Computed values

Task: estimate the r2SCAN+rVV10 result for a vacuum-separated HfO2 (210) slab containing 5 cation planes and constructed from the antipolar orthorhombic structure (space group Pbca) (bare slab, Miller indices for a 10.0 × 5.2 × 5.0 Å cell) (remark: not checked against measurements).
Answer: mean metal–ligand bond distance ⟨d⟩ in metal layer 1 numbered from the termination with the higher vacuum level 2.040 angstrom, mean metal–ligand bond distance ⟨d⟩ in metal layer 2 numbered from the termination with the higher vacuum level 2.135 angstrom, mean metal–ligand bond distance ⟨d⟩ in metal layer 3 numbered from the termination with the higher vacuum level 2.129 angstrom, mean metal–ligand bond distance ⟨d⟩ in metal layer 4 numbered from the termination with the higher vacuum level 2.128 angstrom and mean metal–ligand bond distance ⟨d⟩ in metal layer 5 numbered from the termination with the higher vacuum level 2.061 angstrom

Q: What does optB88-vdW//rev-vdW-DF2 give for the dissociation of adsorbed Hacac into adsorbed acac and H on Ir(111) (Hacac: acetylacetone (enol), acac: acetylacetonate) (remark: not checked against measurements)?
A: The reaction energy E_rxn, non-interacting separate adsorbates is -0.12 eV.

Q: What does HSE06+rVV10 on r2SCAN+rVV10 geometries give for single Zn atom on free-standing ML 1T-SnS2 with a top-bottom S vacancy pair at the shortest possible separation (adatom binding site, substrate supercell of 46 atoms)?
A: The HOMO energy relative to the vacuum level on the atom's side is -6.21 eV and the lowest unoccupied level relative to vacuum on the atom side is -4.79 eV.

Q: What does LAK on r2SCAN geometries give for a Zn atom (bonded to 4 O at 1.93 to 2.03 Å) in In-Ga-Zn oxide (amorphous, 1:2:1 metal atomic ratio) (sample 3, generated by quenching, no defect introduced) (remark: such values missed their lab check; a learned potential made the glass)?
A: The QCC C_Q for Zn-67 is 18.6 MHz.

Task: estimate the optB88-vdW//rev-vdW-DF2 result for the reaction RhCp(CO)2* → RhCp(CO)* + CO* on Si-terminated MnP-type RhSi(011) (axes b < a < c) (remark: the same calculation in rev-vdW-DF2 missed its lab check; the barrier may be too low, as DFT didn't follow the whole path).
Answer: activation energy from the adsorbed reactant 0.43 eV and ETS − E(gas-phase reactant) -1.59 eV

Task: estimate the collision-limit rate theory on ωB97M-V//ωB97X-D3(BJ) result for the vapor-phase ligand metathesis of NbF5 with Zn(C2H5)2 giving Nb(C2H5)F4 and Zn(C2H5)F (remark: not checked against measurements; no saddle was found, and the real rate may be far lower).
Answer: upper bound on log10 k_HPL at 100 °C (k in cm³/molecule/s) -13.7, upper bound on log10 k_HPL at 200 °C (k in cm³/molecule/s) -12.7, upper bound on log10 k_HPL at 300 °C (k in cm³/molecule/s) -12.0 and upper bound on log10 k_HPL at 400 °C (k in cm³/molecule/s) -11.5

Task: estimate the r2SCAN result for a Ga atom (neighbours O at 1.80, 1.86 and 1.89 Å; nearest metal Ga at 2.95 Å; 1.78 Å from the defect) with the most spin in its sphere at an O vacancy (charge +1; the missing O was bonded to 3 Ga; nearest metals Ga at 1.8 Å, Ga at 1.8 Å, Ga at 2.8 Å, Ga at 3.1 Å and Ga at 3.6 Å) in Ga2O3 with an amorphous structure (remark: not checked against measurements; a learned potential made the glass; this method's Ga and In couplings were 30 to 70% too small in two measured radicals; the isotropic part lacks core polarization; this form is never the stable one in HSE06).
Answer: isotropic hyperfine coupling a_iso of gallium-69 1851 MHz, smallest-magnitude principal component of the ⁶⁹Ga HFC tensor 1784 MHz, ⁶⁹Ga hyperfine tensor eigenvalue of second-largest magnitude 1787 MHz and principal ⁶⁹Ga hyperfine coupling constant of largest magnitude 1982 MHz

Task: estimate the r2SCAN on HSE06 geometries result for the (B(Si) + Pt(Si)) complex in elemental silicon (charge 0, spin 1/2, about C3v symmetry, nucleus: Si with 1 B at 2.07 Å and 3 Si at 2.38 to 2.40 Å, 2.07 Å from the atom with the most spin, mean of 3 alike) (remark: rough, as it's sensitive to the k-mesh; the isotropic part lacks core polarization).
Answer: isotropic hyperfine constant a(²⁹Si) 12.1 MHz and anisotropic ²⁹Si hyperfine constant b (A∥ = a + 2b) 0.59 MHz

Task: estimate the r2SCAN+rVV10 result for one H2O molecule in organosilicate glass (SiCOH) with CH3/Si = 1/3 (Si30C10O55H30 model) (remark: not checked against measurements; the glass is a bond-switching model).
Answer: dissolution energy at the most favourable site (referenced to the free gas, negative for binding, 5-cell median) -0.51 eV and ΔE_sol with ZPE (most stable site, relative to the free gas, < 0 if bound, median of 5 cells) -0.43 eV

Q: What does r2SCAN give for an intrinsic fault in the stacking of the (111) planes of a random zincblende GaAs0.75P0.25 alloy (no solute enrichment or depletion)?
A: The out-of-plane expansion at the fault is 0.033 angstrom.

Q: What does HSE06 give for O_i point defect near the interface of a-HfO2 on a-In3GaZn2O8 (1.8 Å into the amorphous In3GaZn2O8 from interface 1, bonded to 1 Hf + 1 In + 1 O at charge +2, bonded to 2 Hf + 1 Zn at charge -2) (remark: one site in one model; a metastable level; the glass itself may hold the carrier; its depth differs with its charge; this method missed its lab check; includes rebonding)?
A: The total mass-weighted displacement, 0/-1 is 12.6 amu^½ Å.

Q: What does r2SCAN give for an O vacancy in amorphous In-Ga-Zn oxide (In:Ga:Zn = 5:1:3) (168-atom sample no. 4, Fermi level at the conduction band minimum, against ½O2) (remark: a learned potential made the glass; not checked against measurements)?
A: The E_form (q = 0, most stable site) is 2.83 eV.